Computed values

## WVS2Te2 [P-6m2]
PBE+D3(BJ) results
density of electronic states g(E) within roughly 0.2 eV on either side of the Fermi level: 0.385 states/eV per atom
spin polarisation near the Fermi level: -35.28 %
maximum local spin moment: 0.645 Bohr magnetons

## cubic CoNi3Cu8 [Pm-3m, #221], (110) biaxial strain, ε_∥ = -3.6%, ε_⊥ = 0
SevenNet-l3i5 (machine-learned potential) results
strain energy: 30.88 meV atom⁻¹
average in-plane stress (tensile positive): -11.02 GPa

## tetragonal Co6FeNi7 [P4/mmm, #123]
MEAM (force field) results
average volume per atom: 11 Å³/atom

## monoclinic BaSrTi2O6 [Cm, #8], +3.6% shear deformation between [100] and [010]
PBE results
average electron effective mass: 0.79 mₑ

## orthorhombic In2Ga2SeTe3 [Fmm2, #42], (100) biaxial strain, ε_∥ = +3%, ε_⊥ = 0
r²SCAN results
harmonic mean of the directional hole effective masses: 0.443 mₑ
strain energy: 5.621 meV atom⁻¹
average in-plane stress (tensile positive): 0.957 GPa

## tetragonal MnNi3Al2 [I4/mmm, #139], ordering with I4/mmm symmetry, 67% of pairs unlike
MACE-MPA-0 (machine-learned potential) results
G_Hill: 53.14 GPa
polycrystalline Young's modulus (Hill): 143.3 GPa
frequency of the highest optical mode at Γ in the computed cell: 341.2 cm-1
energy per atom referenced to the P4/mmm atomic arrangement: -31.28 meV atom⁻¹
ν_H: 0.348
v_L (polycrystal): 5.934 km/s

## PdTe2 [P-3m1]
vdW-DF-cx results
density of electronic states g(E) within roughly 0.2 eV on either side of the Fermi level: 0.506 states/eV per atom

## rhombohedral CeZr [R-3m, #166], biaxial ε_∥ = +1%, (0001) plane
PBEsol results
lattice parameter a: 3.239 Å
unit-cell parameter c: 15.98 Å
density: 7.934 g/cm^3
mean nearest-neighbor separation: 3.239 Å
shortest bond length from Ce to its first coordination sphere: 3.239 Å
distance from cerium to the furthest atom in its first coordination sphere: 3.255 Å